Compound; Symmetry; Functional; Volume [Å³/atom]
MnAl; No. 221; DFT (LDA); 12